First-principles data

crystal  case  functional  remark  avg. Bader partial charge prior to modification, surface Zr binding 1 added H [e]  mean QTAIM (Bader) atomic charge of surface Zr in the modified surface, 1 added H attached [e]  mean d(Zr–N) of intact back bonds, pre-modification, surface Zr receiving 1 added H [Å]  dbb(Zr–N), mean over intact back bonds, after modification, surface Zr bonded to 1 added H [Å]
clean ZrN(100) surface after uptake of 19.1 H atoms/nm²  0.84 nm² cell  r²SCAN+rVV10  a rebuilt layer, which a real surface needn't reach  1.95  2.00  2.278  2.278